First-principles data

## Zn_Si substitutional defect near the amorphous SiO₂–amorphous InGaZnO₄ interface, model 2, layer: amorphous SiO₂, distance from interface 2: 1.6 Å, bonded atoms: 4 O
HISS results
remark: one site in one model; a metastable level in HSE06; includes a wider rearrangement of the stack; involves a charge at which the stack's own anions bond to each other; not converged with the cell's size; the same calculation in HSE06 missed its lab check
(+1/0) charge transition level above the VBM of amorphous InGaZnO₄: 1.90 eV

## S-decorated O vacancy near the interface of amorphous Al₂O₃ on amorphous InGaZnO₄, 0.6 angstroms inside the Al₂O₃ (amorphous) from interface 1
r2SCAN results
remark: one site in one model; one charge is only metastable; the glass itself may hold the carrier; the passivant doesn't stay bonded at the defect; includes a wider rearrangement of the stack; an unsure charge correction; its depth differs with its charge; the same calculation in HSE06 missed its lab check
(+6/+4) charge transition level above the VBM of amorphous InGaZnO₄: 0.24 eV